compound	symmetry	system	functional	remark	result
silver lithium chloride (AgLiCl2)	R-3m	(10-10) facet, thickness t = 5.4 Å	r²SCAN	-	surface energy σ 0.28 J m⁻²
ω-Zr (0001) surface	P6/mmm	thickness t = 8.3 Å	GGA-PBEsol	-	D(E) averaged from about 0.2 eV below to about 0.2 eV above E_F 1.370 states/eV per atom
NaH2As3O9	P-1	neutral H vacancy (site 2 of 2), 30-atom cell, from the pure elements	GGA-PBEsol	-	energy of formation 3.40 eV
Sc2GaN3	Cmc21	(100) surface, 16.1 Å film	GGA-PBEsol	-	ionisation energy 2.95 eV
gallium aluminum arsenide (Ga2AlAs3)	P3m1	-	GGA-PBE	-	a-axis lattice constant 4.072 Å; unit cell dimension c 9.962 Å; crystallographic density D_x 4.541 g/cm^3; nearest-neighbor distance averaged over all atoms 2.489 Å; separation of the closest pair of atoms 2.483 Å
MoSi3C4 (11-20) surface	P3m1	thickness t = 6.2 Å	GGA-PBEsol	-	surface energy σ 2.47 J m⁻²
MgZnO2	P4/mmm	(110) surface, 4.2 Å film	PBE+D3	doubtful: it includes the strain energy of another functional's geometry	surface energy σ 1.23 J m⁻²
GeSi3O8	C2	B substituting for Si (site 1 of 2), 1 in 6	GGA-PBEsol	-	M_tot per cell 1 μB; largest atomic spin magnetic moment 0.200 μB
InBiSb4Se6Te3	-	sheet	HSE	-	theoretical electronic band gap 1.10 eV
zinc-blende Sn0.5Ge0.5	-	-	GGA-PBE	-	a-axis lattice constant 6.206 Å
Mo-Ni compound MoNi3	Pmmn	(100) facet, thickness t = 8.3 Å	PW91	-	D(E) averaged from about 0.2 eV below to about 0.2 eV above E_F 0.863 states/eV per atom
TiPBr	P3m1	sheet, 3-layer stack	rVV10	doubtful	EA 4.34 eV